DFT results

[r²SCAN] LuPb₂SbO₆ (R3̄, rhombohedral): theoretical density = 9.54 g/cm³, cohesive energy per atom = 5.01 eV per atom
[HSE] SnCsBSe₃ (R3, rhombohedral): theoretical lowest direct bandgap = 2.01 eV
[r²SCAN] YNi₄P₂ (yttrium nickel phosphide) (P4₂/mnm, tetragonal): atomic volume = 12.7 Å^3/atom
[GGA-PBE] Fe₃Co₄RhB₂ (iron cobalt rhodium boride) (P4/mbm, tetragonal): atomic volume = 10.7 Å^3/atom